Calculated properties

formula & system & functional & mean bond length d$_{av}$ of B away from the domain wall [Å] & avg. B bond length, DW region [Å] & average B bond length in the activated state for wall propagation [Å] \\
\hline
(21-30) 180° domain wall in wurtzite BN & stepped IDB* (a kink each 2½ cells), propagating through movement of those kinks, under -2% c-plane biaxial strain & r²SCAN+rVV10 & 1.544 & 1.536 & 1.532 \\